Simulation summary

Compound	Space group	System	Functional	Result
HfZr₂S₅Te	P1	-	r2SCAN+D3(BJ)	V/N 24.5 Å^3/atom
ZrSn₃O₈	I4̄2m	-	hybrid DFT (HSE06)	ΔE_f -2.02 eV per atom
HgZn2SSe2	Cm	-	DFT-PBEsol	wavenumber of the lowest-lying optical phonon at the Brillouin zone centre (negative if imaginary) 34.79 cm^-1
ScRu6P4	P-6m2	neutral P vacancy (6-fold site), 33-atom cell, from the pure elements	DFT (r2SCAN)	E_f 4.59 eV